Computed values

formula	space group	system	functional	remark	formation energy [eV/atom]
PdTiZr2Te8	Pm, monoclinic	two-dimensional (2D) nanosheet, 1L nanosheet	SevenNet-l3i5 (machine-learned potential)	doubtful: it includes the strain energy of another functional's geometry	-0.68
ordered CaPtSi0.75Ge0.25	R3, rhombohedral	-	DFT-PBEsol	-	-0.95
Pd12AlCd3	Im-3m	-	mBEEF	-	-0.35
Ni2RhSc3Si3	Amm2, orthorhombic	-	DFT (r2SCAN)	-	-0.94
Zn5Ag4	I4/mmm, tetragonal	-	hybrid DFT (HSE06)	doubtful: it includes the strain energy of another functional's geometry	-0.04
Mg2YAu2	I4/mmm	-	WC	doubtful: it includes the strain energy of another functional's geometry	-0.61
Ba3CaZn4Sn4	C2/m	-	PET-OMat-S (machine-learned potential)	-	-0.50
In3YLa2Se6	C2/m, monoclinic	-	DFT-PBEsol	-	-1.30
ordered Ta0.75Nb0.25Co3	Im-3m, cubic	-	DFT (r2SCAN)	-	-0.06
Ba2HgSb2	Cmc21	-	hybrid DFT (HSE06)	-	-0.99
TaNi2Al	Fm-3m	-	DFT (LDA)	doubtful: it includes the strain energy of another functional's geometry	-0.48
Hg2CdS3	Imm2, orthorhombic	-	PET-OMat-S (machine-learned potential)	-	-0.30
Sn2RuLa5	Pbam, orthorhombic	-	PET-OMat-S (machine-learned potential)	-	-0.61
In2ZnPdIr2Ti3	Amm2, orthorhombic	-	hybrid DFT (HSE06)	doubtful: it includes the strain energy of another functional's geometry	-0.67
GeSc2Te4	I-4m2, tetragonal	-	DFT (LDA)	-	-0.83
Sc4Te4Se	C2/m	-	hybrid DFT (HSE06)	doubtful: it includes the strain energy of another functional's geometry	-1.50
Al2NiCu3Ti2	Pn-3m, cubic	-	DFT-PBEsol	-	-0.41
Zn6IrCa2	P-3m1, trigonal	-	optPBE-vdW	doubtful: it includes the strain energy of another functional's geometry	-0.35
Bi2Si3O9	P6_3/m, hexagonal	-	r2SCAN+D4	-	-2.49
Sc2Al3Ge2	C2/m	-	DFT-PBEsol	-	-0.54
GeSi5	R32, rhombohedral	-	optB86b-vdW	doubtful: it includes the strain energy of another functional's geometry	0.02
Sn6Ru4Ce	I-42m, tetragonal	-	N12	-	-0.45
Al4Cu3Ir4Mo	C2, monoclinic	-	PET-OMat-S (machine-learned potential)	-	-0.33
SnFeRuZr	F-43m, cubic	-	vdW-DF-cx	doubtful: it includes the strain energy of another functional's geometry	-0.45